First-principles data

TiSiO4 (Cmmm) by r²SCAN (remark: doubtful: it includes the strain energy of another functional's geometry) => E_f -3.06 eV per atom
AgAl3 (C2/m) by MACE-MPA-0 (machine-learned potential) => E_f 0.00 eV per atom